First-principles data

HISS gives a sheet of HfZrSe3Te (C2/m) (2 layers) a conduction band minimum below the vacuum level of 5.07 eV.
r²SCAN+rVV10 predicts that the (11-20) surface of NiMg2O3 (P-3m1) (thickness t = 6.0 Å) has a conduction band minimum below the vacuum level of 3.40 eV.
HSE12 predicts that the (110) surface of HgIn6Te4 (P-1) (thickness t = 4.0 Å) (remark: doubtful: this k-mesh is coarse for a metal) has a conduction band minimum below the vacuum level of 3.99 eV.
HSE06 gives the (110) surface of Sn5SSe4 (I4/mmm) (11.8 Å film) a conduction band minimum below the vacuum level of 3.36 eV.
PBEsol predicts that the (100) surface of Ca3Ag2F8 (P2/m) (20.0 Å film) has a conduction band minimum below the vacuum level of 3.66 eV.
HSE12s predicts that the (100) surface of CsCu2Cl2I (P21/m) (7.1 Å film) has a conduction band minimum below the vacuum level of 1.85 eV.
r2SCAN predicts that the (110) surface of PdRb2F3Cl (Amm2) (thickness t = 5.3 Å) has a conduction band minimum below the vacuum level of 3.18 eV.
r2SCAN predicts that the (100) surface of PbTe2 (I4/mcm) (13.8 Å film) has a conduction band minimum below the vacuum level of 4.60 eV.
LDA predicts that a sheet of InBi3Sb2Te9 (Cm) (1 monolayer) (remark: doubtful) has a conduction band minimum below the vacuum level of 4.71 eV.
r2SCAN predicts that the (11-20) surface of Li2Ba2SbBi (P-6m2) (thickness t = 9.8 Å) has a conduction band minimum below the vacuum level of 2.23 eV.
vdW-DF3-opt1 predicts that the (100) surface of MgSeO4 (I-4) (thickness t = 8.1 Å) has a conduction band minimum below the vacuum level of 5.02 eV.
PBEsol predicts that the (100) surface of Be3ZnO4 (I-42m) (10.0 Å film) has a conduction band minimum below the vacuum level of 6.35 eV.